DFT results

r²SCAN gives Mn2Fe3Si (P63/mmc) (substrate: Cu(111)) a misfit strain for the best simple lattice match to Cu(111) of 5.7 %, an in-plane strain for the best match to the Cu(111) substrate without symmetry breaking of 5.7 %, an epitaxial strain on Cu(111) (best simple symmetry-preserving lattice match) of 5.7 % and an area of the smallest cell lattice-matched to copper (111) to within 2% of 138 Å².